formula  system  theory  remark  E<sub>B</sub>(Hf 4f7/2) (adsorbate-free surface E<sub>vac</sub> = 0, calibrated to one experimental line) [eV]
pristine monoclinic HfO<sub>2</sub>(-111)  surface Hf atom (bonded to 6 O, and to F of the adsorbate; 1.4 Å below the adsorbate-free surface's top heavy atom; one of 2 alike) beside intact adsorbed SiF4, adsorbed at an areal density of 0.76/nm²  r²SCAN ΔSCF on r²SCAN+rVV10 geometries  its lab check passed, but had no case like this; its calibration, in a metal, may not carry over; at best metastable, as a reacted form is lower; less sure for a transition metal in a compound  21.80